Calculated properties

DFT (LDA) gives Co2Ga3 in P-3m1, #164 an atomic volume of 12.9 Å^3/atom.